{"compound": "Rb3LiPa2Te6", "space_group": "No. 12", "method": "r2SCAN+rVV10", "average Bader volume per Rb atom [Å^3]": 29.9, "average Bader volume per Li atom [Å^3]": 4.7, "average Bader volume per Pa atom [Å^3]": 23.6, "average Bader volume per Te atom [Å^3]": 51.6}
{"compound": "Ca2Co3Ga9", "space_group": "No. 15", "method": "DFT-r2SCAN", "average Bader volume per Ca atom [Å^3]": 12.7, "average Bader volume per Co atom [Å^3]": 14.8, "average Bader volume per Ga atom [Å^3]": 16.6}
{"compound": "CaGa3(BO3)4", "space_group": "No. 155", "method": "DFT-r2SCAN", "average Bader volume per Ca atom [Å^3]": 11.7, "average Bader volume per Ga atom [Å^3]": 6.9, "average Bader volume per B atom [Å^3]": 1.4, "average Bader volume per O atom [Å^3]": 13.0}
{"compound": "RbScVBr6", "space_group": "No. 163", "method": "r2SCAN+U+rVV10", "average Bader volume per Rb atom [Å^3]": 29.1, "average Bader volume per Sc atom [Å^3]": 10.3, "average Bader volume per V atom [Å^3]": 12.2, "average Bader volume per Br atom [Å^3]": 38.3}
{"compound": "SrSnP", "space_group": "P4/nmm", "method": "r2SCAN+rVV10", "average Bader volume per Sr atom [Å^3]": 19.4, "average Bader volume per Sn atom [Å^3]": 30.1, "average Bader volume per P atom [Å^3]": 35.2}
{"compound": "TaVB2", "space_group": "Amm2", "method": "DFT-r2SCAN", "average Bader volume per Ta atom [Å^3]": 12.7, "average Bader volume per V atom [Å^3]": 9.3, "average Bader volume per B atom [Å^3]": 9.3}
{"compound": "Y2O2(CN2)", "space_group": "P63/mmc", "method": "DFT-r2SCAN", "average Bader volume per Y atom [Å^3]": 12.8, "average Bader volume per C atom [Å^3]": 7.5, "average Bader volume per O atom [Å^3]": 14.0, "average Bader volume per N atom [Å^3]": 18.2}
{"compound": "Ba2Mg3Zn4", "space_group": "Cmce", "method": "DFT-r2SCAN", "average Bader volume per Ba atom [Å^3]": 29.7, "average Bader volume per Mg atom [Å^3]": 13.0, "average Bader volume per Zn atom [Å^3]": 33.3}
{"compound": "MgPd5Te", "space_group": "No. 123", "method": "DFT-r2SCAN", "average Bader volume per Mg atom [Å^3]": 5.5, "average Bader volume per Pd atom [Å^3]": 18.6, "average Bader volume per Te atom [Å^3]": 20.2}
{"compound": "LaRh2GeBi", "space_group": "No. 129", "method": "DFT-r2SCAN", "average Bader volume per La atom [Å^3]": 22.2, "average Bader volume per Rh atom [Å^3]": 20.8, "average Bader volume per Ge atom [Å^3]": 16.7, "average Bader volume per Bi atom [Å^3]": 24.6}
{"compound": "CsAtCl2", "space_group": "No. 166", "method": "r2SCAN+rVV10", "average Bader volume per Cs atom [Å^3]": 37.2, "average Bader volume per At atom [Å^3]": 41.8, "average Bader volume per Cl atom [Å^3]": 31.4}
{"compound": "Rb2LiPbCl5", "space_group": "No. 36", "method": "r2SCAN+rVV10", "average Bader volume per Rb atom [Å^3]": 27.1, "average Bader volume per Li atom [Å^3]": 3.7, "average Bader volume per Pb atom [Å^3]": 24.9, "average Bader volume per Cl atom [Å^3]": 35.4}
{"compound": "Sc4ZrCo5", "space_group": "No. 123", "method": "DFT-r2SCAN", "average Bader volume per Sc atom [Å^3]": 10.8, "average Bader volume per Zr atom [Å^3]": 13.9, "average Bader volume per Co atom [Å^3]": 20.0}
{"compound": "Co5As2", "space_group": "No. 185", "method": "DFT-r2SCAN", "average Bader volume per Co atom [Å^3]": 10.5, "average Bader volume per As atom [Å^3]": 14.3}
{"compound": "MnV(PO4)2", "space_group": "No. 1", "method": "r2SCAN+U", "average Bader volume per Mn atom [Å^3]": 10.3, "average Bader volume per V atom [Å^3]": 7.1, "average Bader volume per P atom [Å^3]": 2.8, "average Bader volume per O atom [Å^3]": 15.2}
{"compound": "RbPrSe2", "space_group": "R-3m", "method": "r2SCAN+rVV10", "average Bader volume per Rb atom [Å^3]": 28.7, "average Bader volume per Pr atom [Å^3]": 21.0, "average Bader volume per Se atom [Å^3]": 40.6}